Calculated properties

NiPtSi2 (Pm), +0.8% (001) biaxial strain
functional: AM05
density of states within about 0.4 eV of the Fermi energy: 0.285 states/eV per atom